SrCrO2 (space group P4/mmm), on the lattice of SrCuO2
functional: r²SCAN
remark: doubtful
Hill-averaged shear modulus G_H: 86.34 GPa
Young's modulus E in the Hill approximation: 216.7 GPa
C11: 367.7 GPa
C12: 101.7 GPa
C13: 72.13 GPa
C33: 183.2 GPa

Cd1 Cl6 Ge1 (space group R-3), with the lattice vectors of CdSnCl6
functional: SevenNet-0+D3(BJ) (machine-learned potential)
Hill-averaged shear modulus G_H: 9.78 GPa
Young's modulus E in the Hill approximation: 25.00 GPa
C11: 30.03 GPa
C12: 9.75 GPa
C13: 12.06 GPa
C33: 44.86 GPa

Ni2 Pd1 Pt1 Si4 Ti4 (space group Pm)
functional: MACE-MPA-0 (machine-learned potential)
Hill-averaged shear modulus G_H: 58.53 GPa
Young's modulus E in the Hill approximation: 155.5 GPa
Voigt-Reuss-Hill Poisson ratio ν_VRH: 0.328
longitudinal wave velocity of the polycrystalline aggregate: 6.008 km/s
polycrystalline shear wave velocity: 3.039 km/s
Debye temperature (elastic): 404.4 K

N1 Pt1 Ti2 V1 (space group P4/mmm)
functional: PET-OMAD-S (machine-learned potential)
Hill-averaged shear modulus G_H: 88.52 GPa
Young's modulus E in the Hill approximation: 233.1 GPa
C11: 349.1 GPa
C12: 129.2 GPa
C13: 138.6 GPa
C33: 402.1 GPa

Co4 P3 Sr1 (space group P4/mmm)
functional: PET-OMat-S (machine-learned potential)
Hill-averaged shear modulus G_H: 66.40 GPa
Young's modulus E in the Hill approximation: 165.3 GPa
C11: 241.7 GPa
C12: 76.88 GPa
C13: 63.05 GPa
C33: 129.6 GPa

Cd1 Mg2 Ni1 (space group Fm-3m), with the lattice vectors of Mg2NiCu
functional: MACE-MPA-0 (machine-learned potential)
Hill-averaged shear modulus G_H: 41.11 GPa
Young's modulus E in the Hill approximation: 111.2 GPa
C11: 146.9 GPa
C12: 114.8 GPa
C44: 75.58 GPa
Voigt-Reuss-Hill Poisson ratio ν_VRH: 0.352

Be1 Ge1 P1 Sb1 (space group Cc)
functional: PET-MAD-S 1.6 (machine-learned potential)
Hill-averaged shear modulus G_H: 47.43 GPa
Young's modulus E in the Hill approximation: 115.6 GPa
Voigt-Reuss-Hill Poisson ratio ν_VRH: 0.218
longitudinal wave velocity of the polycrystalline aggregate: 5.341 km/s
polycrystalline shear wave velocity: 3.206 km/s
Debye temperature (elastic): 382.2 K

CrCuAl (space group I4mm)
functional: MACE-MPA-0 (machine-learned potential)
remark: not the ground state; doubtful: it relaxed to a cell whose proportions differ from the given one's by over 8%
Hill-averaged shear modulus G_H: 40.28 GPa
Young's modulus E in the Hill approximation: 106.7 GPa
C11: 172.8 GPa
C12: 38.84 GPa
C13: 130.3 GPa
C33: 176.4 GPa

Au1 Cd1 S2 Tl1 (space group P2/c)
functional: PET-MAD-S 1.6 (machine-learned potential)
Hill-averaged shear modulus G_H: 8.13 GPa
Young's modulus E in the Hill approximation: 22.12 GPa
Voigt-Reuss-Hill Poisson ratio ν_VRH: 0.359
longitudinal wave velocity of the polycrystalline aggregate: 2.236 km/s
polycrystalline shear wave velocity: 1.047 km/s
Debye temperature (elastic): 118.7 K

Al3 Co1 Ni2 (space group P3m1)
functional: MACE-MPA-0 (machine-learned potential)
Hill-averaged shear modulus G_H: 52.57 GPa
Young's modulus E in the Hill approximation: 139.8 GPa
C11: 193.4 GPa
C12: 105.5 GPa
C13: 86.63 GPa
C33: 295.9 GPa

Ge5 Nb2 Si1 Ta1 (space group C2)
functional: PET-MAD-S 1.6 (machine-learned potential)
Hill-averaged shear modulus G_H: 121.8 GPa
Young's modulus E in the Hill approximation: 285.4 GPa
Voigt-Reuss-Hill Poisson ratio ν_VRH: 0.172
longitudinal wave velocity of the polycrystalline aggregate: 5.892 km/s
polycrystalline shear wave velocity: 3.709 km/s
Debye temperature (elastic): 484.4 K

Hf1 Mo2 Si4 Zr3 (space group Cm)
functional: PET-OMat-S (machine-learned potential)
Hill-averaged shear modulus G_H: 108.2 GPa
Young's modulus E in the Hill approximation: 264.3 GPa
highest Γ-point phonon frequency of the simulation cell: 439.8 cm⁻¹
E − E(Amm2 ordering): 0.014 meV/atom
Voigt-Reuss-Hill Poisson ratio ν_VRH: 0.221
longitudinal wave velocity of the polycrystalline aggregate: 6.410 km/s

Cd3 Hg3 S1 Se5 (space group P3m1)
functional: GGA-PBEsol
Hill-averaged shear modulus G_H: 14.34 GPa
Young's modulus E in the Hill approximation: 39.43 GPa
C11: 72.59 GPa
C12: 45.61 GPa
C13: 38.22 GPa
C33: 84.04 GPa

Al1 Cu1 Ga1 Li1 Se4 (space group Ama2)
functional: PET-OMAD-S (machine-learned potential)
Hill-averaged shear modulus G_H: 21.75 GPa
Young's modulus E in the Hill approximation: 57.57 GPa
highest Γ-point phonon frequency of the simulation cell: 404.8 cm⁻¹
E − E(I-4 ordering): 0.466 meV/atom
Voigt-Reuss-Hill Poisson ratio ν_VRH: 0.323
longitudinal wave velocity of the polycrystalline aggregate: 4.260 km/s

BaFePtO6 (space group P-31c)
functional: MACE-MPA-0 (machine-learned potential)
Hill-averaged shear modulus G_H: 30.00 GPa
Young's modulus E in the Hill approximation: 78.99 GPa
C11: 113.0 GPa
C12: 46.45 GPa
C13: 49.95 GPa
C33: 128.2 GPa

Co2NiPd3 (space group P3m1)
functional: MACE-MPA-0 (machine-learned potential)
Hill-averaged shear modulus G_H: 65.21 GPa
Young's modulus E in the Hill approximation: 173.0 GPa
C11: 268.9 GPa
C12: 141.2 GPa
C13: 98.43 GPa
C33: 285.5 GPa